Simulation summary

Compound	Symmetry	Case	Theory	Remark	Result
Zr$_{8}$N$_{2}$O	C2/m, monoclinic	(010) surface, 11.5 Å thin film	r²SCAN	-	theoretical E$_{g}$ 0.00 eV
MgGa$_{2}$SiN$_{4}$	I-42m, tetragonal	(100) surface, 11.4 Å thin film	r²SCAN	-	VBM depth below vacuum 6.09 eV
Hf$_{4}$ZrS$_{9}$Te	P3m1, trigonal	neutral Hf vacancy defect (Vac$_{\mathrm{Hf}}$) (site 1 of 4), periodic cell with 45 atoms	r²SCAN+rVV10+SOC	-	average DOS within approximately ±0.4 eV of the Fermi level 0.052 states/eV per atom
SrIn$_{2}$Bi	Pmmn, orthorhombic	(100) surface, 7.3 Å thin film	PBEsol	-	surface energy σ 0.45 J/m²
Ru$_{2}$Al$_{3}$	I4/mmm, tetragonal	Ge substitutional on Ru (Ge$_{\mathrm{Ru}}$), on 1 of 10 sublattice sites	PBEsol+DMFT	-	maximum dynamically screened moment of a d shell in the paramagnetic state 0.084 μ_B; instantaneous d-shell moment (maximum over sites) 1.381 μ_B
Mg$_{2}$In$_{7}$	P-31m, trigonal	-	LDA	doubtful: the k-mesh, or the interpolation on it, may be too coarse	average DOS within approximately ±0.2 eV of the Fermi level 0.295 states/eV per atom
SrCuAs	P-6m2, hexagonal	-	r²SCAN-L	doubtful: it includes the strain energy of another functional's geometry	formation energy from the elements -0.87 eV atom⁻¹
Mg4In2N	I41/amd	(110) surface, 6.2 Å film	PBEsol	-	theoretical E$_{g}$ 0.00 eV
Zr3CN2	P-6m2	neutral C interstitial, 36-atom cell	r²SCAN+SOC	-	average DOS within approximately ±0.4 eV of the Fermi level 0.262 states/eV per atom
CrAl	Fd-3m, cubic	neutral Cr-on-Al antisite (Cr$_{\mathrm{Al}}$), periodic cell with 32 atoms	PBEsol+DMFT	-	maximum dynamically screened moment of a d shell in the paramagnetic state 1.102 μ_B; instantaneous d-shell moment (maximum over sites) 2.389 μ_B
layered LiNbO$_{2}$	-	Cu substitutional on Nb (Cu$_{\mathrm{Nb}}$), on 1 of 8 sublattice sites	r²SCAN	-	energy of substitution 5.18 eV
Sr$_{5}$O$_{4}$	I4/m, tetragonal	(001) surface, 10.4 Å thin film	r²SCAN	-	VBM depth below vacuum 2.27 eV
Zr8NO2	-	(10-10) film, about 12 Å thick (on the ordered crystal's own axes)	HSEsol	-	work function φ 3.15 eV
CoPtNiAl$_{3}$	P4/mmm, tetragonal	-	PBEsol+DMFT	-	maximum dynamically screened moment of a d shell in the paramagnetic state 0.201 μ_B; instantaneous d-shell moment (maximum over sites) 1.323 μ_B
ZrS$_{2}$Br$_{2}$	P-1, triclinic	-	HISS	-	theoretical E$_{g}$ 2.68 eV
TaNb$_{2}$Mo$_{5}$	I4/mmm, tetragonal	Hf substitutional on Nb (Hf$_{\mathrm{Nb}}$), on 1 of 8 sublattice sites	r²SCAN	-	a 4.534 angstrom; unit cell dimension c 12.83 angstrom; average nearest-neighbor distance at the 8-coordinate dopant site 2.814 angstrom; volume change per atom 0.450 %
YCuS$_{2}$	Pnma, orthorhombic	-	HSE06	-	formation energy from the elements -1.60 eV atom⁻¹
Zr$_{5}$Ga$_{2}$Sb	Fmmm, orthorhombic	neutral Ga interstitial (Ga$_{\mathrm{i}}$), 32-atom supercell, referenced to the pure elements	HSE06	doubtful: it includes the strain energy of another functional's geometry	energy of formation 1.18 eV
TaWN	P3m1	(11-20) surface, 6.1 Å film	TM	-	work function φ 3.73 eV
Cu3Au-type TiPt$_{3}$	-	Li substitutional on Pt (Li$_{\mathrm{Pt}}$), on 1 of 24 sublattice sites	r²SCAN+rVV10	-	energy of substitution 0.57 eV
Mg$_{4}$PtSi$_{2}$	R-3m, rhombohedral	Zn substitutional on Pt (Zn$_{\mathrm{Pt}}$), on 1 of 4 sublattice sites	HSEsol	-	average DOS within approximately ±0.4 eV of the Fermi level 0.261 states/eV per atom
Mg$_{6}$InGa$_{5}$	C2/m, monoclinic	-	HSE06	-	average DOS within approximately ±0.4 eV of the Fermi level 0.295 states/eV per atom
SrLa$_{2}$P	R3m, rhombohedral	-	PBEsol	-	minimum optical phonon frequency ω$_{min}$ at the Γ point (imaginary modes negative) 28.54 cm-1
Ta2NiAl3	P63/mmc	-	PET-OMat-S (machine-learned potential)	-	bulk modulus B$_{0}$ 168 GPa
LiBa$_{3}$Ta$_{2}$O$_{9}$	P-3m1, trigonal	Zr substitutional on Ta (Zr$_{\mathrm{Ta}}$), on 1 of 6 sublattice sites	r²SCAN+SOC	-	average DOS within approximately ±0.4 eV of the Fermi level 0.689 states/eV per atom
Y$_{3}$Al$_{4}$Ge$_{2}$	P31m, trigonal	neutral N in an interstitial position (N$_{\mathrm{i}}$), periodic cell with 27 atoms	BEEF-vdW	-	average DOS within approximately ±0.4 eV of the Fermi level 0.381 states/eV per atom
ScPd$_{4}$Au$_{5}$	P-1, triclinic	-	N12	-	average DOS within approximately ±0.2 eV of the Fermi level 0.318 states/eV per atom
La$_{2}$Au$_{4}$ZnGa$_{3}$	P-4m2, tetragonal	-	PBEsol	-	average DOS within approximately ±0.4 eV of the Fermi level 0.578 states/eV per atom
CoAu$_{3}$Cu$_{2}$Sn$_{6}$	C2/m, monoclinic	(100) surface, 6.5 Å thin film	r²SCAN	-	surface energy σ 0.89 J/m²
In$_{8}$MgSe$_{7}$	P3m1, trigonal	distant pair	LDA	-	theoretical gap between the highest occupied and lowest unoccupied levels 0.000 eV
Sr2PdGe2	C2/m	-	vdW-DF3-opt2	doubtful: it includes the strain energy of another functional's geometry	formation energy from the elements -0.71 eV atom⁻¹
ordered In$_{0.6}$Ga$_{0.4}$P	I-4m2, tetragonal	-	r²SCAN	-	mean atomic volume 23.4 Å³ per atom